First-principles data

Q: What does DFT-PBEsol give for a nanosheet of V$_2$Te$_3$?
A: The work function is 4.62 eV.

Task: estimate the DFT-r2SCAN result for TiWCu (P4/nmm).
Answer: lattice constant a 3.145 Å, lattice constant c 8.841 Å, density 11.21 g/cm³, mean distance to the nearest neighbour 2.632 Å and shortest distance between two atoms 2.561 Å

Q: What does DFT-PBEsol give for PtSn$_4$ (P4/nbm, tetragonal)?
A: The energy of formation is -0.32 eV per atom.

Q: What does r2SCAN+rVV10 give for a Ga-on-In substitution (site 1 of 2) in Sc$_4$NiIn$_3$ (P4/mmm, tetragonal) (1 in 12)?
A: The density of states within about 0.4 eV of the Fermi level is 0.524 states/eV per atom, the spin polarisation near the Fermi level is 21.05 % and the largest spin moment on one atom is 0.413 μB.

Task: estimate the HSE03 result for FePtNi (C2, monoclinic).
Answer: density of states within about 0.2 eV of the Fermi level 0.322 states/eV per atom, spin polarisation near the Fermi level -25.32 % and largest spin moment on one atom 3.505 μB

Q: What does DFT (LDA) give for a Sb-on-Sn substitution (next to 2 Ge and 2 Sn) in ordered Sn$_{0.4}$Ge$_{0.6}$ (C2, monoclinic) (1 in 12)?
A: The density of states within about 0.4 eV of the Fermi level is 0.171 states/eV per atom.

Task: estimate the HSE12s result for the CoPtCu$_4$ (10-10) surface (P-3m1, trigonal) (6.7 Å film).
Answer: net moment 0.34 μB per atom

Task: estimate the DFT-PBEsol result for the Hf$_2$NbC$_3$ (10-10) surface (P-3m1, trigonal) (11.1 Å film).
Answer: work function 3.74 eV

Q: What does DFT-PBEsol give for a Pb-on-Ag substitution in NaAgV$_2$O$_4$F$_4$ (P2/c, monoclinic) (1 in 4)?
A: The net spin moment of the cell is 1 μB and the largest spin moment on one atom is 0.254 μB.

Task: estimate the DFT-HSE06 result for the Rb$_2$LiCoCl$_6$ (11-20) surface (P-3m1, trigonal) (10.3 Å film).
Answer: calculated smallest direct gap 3.118 eV

Task: estimate the optB86b-vdW result for a neutral S vacancy (site 5 of 6) in Ag2In2SiS6 (Cc) (44-atom cell).
Answer: calculated widest gap near the Fermi level 1.381 eV and calculated gap between filled and empty levels 1.381 eV
In experiments on undoped Ag2In2SiS6 (Cc), the optical gap is 2.0 eV (single crystal, 300 K).

Task: estimate the DFT-PBEsol result for ZrCoCu$_2$ (I4/mmm, tetragonal).
Answer: energy of formation -0.18 eV per atom

Q: What does rev-vdW-DF2 give for TaWS$_4$ (Pmmn, orthorhombic) (remark: doubtful: it includes the strain energy of another functional's geometry)?
A: The energy of formation is -1.10 eV per atom.

Q: What does DFT-PBEsol give for a neutral vacancy on the Mg sublattice in MgRuCoGe (F-43m, cubic) (32-atom cell, from the pure elements)?
A: The defect formation energy is 1.66 eV.

Q: What does DFT-PBEsol give for the (11-20) surface of CsTbS2 (R-3m) (8.1 Å film)?
A: The ionization potential is 3.25 eV.

Task: estimate the DFT-HSE06 result for Sr$_3$Au$_2$Sn$_4$ (C2/m, monoclinic).
Answer: density of states within about 0.4 eV of the Fermi level 0.326 states/eV per atom